Simulation summary

According to PET-OMAD-S+D3(BJ) (machine-learned potential), B4PAsSb2 (space group R3m) (+1% uniaxial strain along [11-20]) has a lowest optical phonon at the zone centre (negative if imaginary) of 74.65 cm⁻¹.
At the r2SCAN+D4 level, orthorhombic InAl3P3As (space group No. 25) (pressure: 4.5 GPa) shows a lowest optical phonon at the zone centre (negative if imaginary) of 71.80 cm⁻¹, a mean electronic relative permittivity of 7.911 and a long-wavelength refractive index (mean over directions) of 2.813.
According to DFT (PBEsol), rhombohedral Li2CdSnBr6 (space group No. 146) has a lowest optical phonon at the zone centre (negative if imaginary) of 51.57 cm⁻¹.
According to DFT (PBEsol), Heusler FeCo2Ge has a lowest optical phonon at the zone centre (negative if imaginary) of 210.3 cm⁻¹.
According to PET-OMAD-S (machine-learned potential), rhombohedral Cd2Hg2ZnS5 (space group No. 160) has a lowest optical phonon at the zone centre (negative if imaginary) of 20.07 cm⁻¹.
According to SevenNet-0 (machine-learned potential), tetragonal NiAuSn (space group No. 139) (-0.75% [100] uniaxial strain) has a lowest optical phonon at the zone centre (negative if imaginary) of 34.88 cm⁻¹.
At the PET-MAD-S 1.6 (machine-learned potential) level, orthorhombic Pb2CdS3 (space group No. 71) (+1.5% biaxial strain parallel to (001)) shows a lowest optical phonon at the zone centre (negative if imaginary) of -49.29 cm⁻¹.
At the PET-OMAD-S (machine-learned potential) level, trigonal Mg2Y2LuIn (space group No. 164) shows a lowest optical phonon at the zone centre (negative if imaginary) of 68.03 cm⁻¹.
At the DFT (PBEsol) level, Al4NP2As (space group Cm) (on the lattice of Ga4NP2As) shows a lowest optical phonon at the zone centre (negative if imaginary) of 89.45 cm⁻¹.
At the hybrid DFT (HSE06) level, tetragonal WNi6Sn (space group No. 123) shows a lowest optical phonon at the zone centre (negative if imaginary) of 106.0 cm⁻¹.
At the DFT (PBEsol) level, orthorhombic Gd2MnFe2 (space group No. 71) (pressure: 5 GPa) shows a lowest optical phonon at the zone centre (negative if imaginary) of 107.5 cm⁻¹.
At the DFT (PBEsol) level, rhombohedral Sn2Ge3S2Se3 (space group No. 160) (remark: doubtful: it relaxed to a cell whose proportions differ from the given one's by over 8%) shows a lowest optical phonon at the zone centre (negative if imaginary) of 19.25 cm⁻¹.